Simulation summary

[r²SCAN] PtIn6Ga2O8 (Fm-3m): formation energy = -1.67 eV per atom
[r2SCAN+rVV10] Ag3BiTe4 (C2/m): formation energy = -0.09 eV per atom
[r²SCAN] CaSO4 (P6222): formation energy = -2.38 eV per atom; vs measured: formation enthalpy -1420.8 kJ/mol, or -2.4543 eV/atom (β, 298 K, soluble form)
[r2SCAN+rVV10] Ag3NSeO3 (R3c): formation energy = -0.12 eV per atom
[r2SCAN+rVV10] La3AgSiSe7 (P63): formation energy = -1.68 eV per atom
[r²SCAN] Dy5Co2Ru (I4/mcm): formation energy = -0.20 eV per atom
[r²SCAN] η-carbide Mo4Ni2C: formation energy = -0.10 eV per atom
[HSEsol] hexagonal YGaO3 (P63cm): formation energy = -2.95 eV per atom
[r2SCAN+rVV10] X2-Sc2SiO5 (C2/c): formation energy = -3.61 eV per atom
[r²SCAN] double perovskite Sr2LaBiO6: formation energy = -2.60 eV per atom
[r2SCAN+rVV10] FeTeSe (P213): formation energy = -0.17 eV per atom
[r²SCAN] Nd4CuTe3 (Pm-3m): formation energy = -1.22 eV per atom
[r2SCAN+rVV10] Sr2BeO3 (Cmce): formation energy = -3.03 eV per atom
[r²SCAN] Mg2Zn (Fm-3m): formation energy = 0.06 eV per atom
[r²SCAN] Ba16GaAl31O64 (P1): formation energy = -3.30 eV per atom
[r²SCAN] SrBi2O6 (P-31m): formation energy = -1.49 eV per atom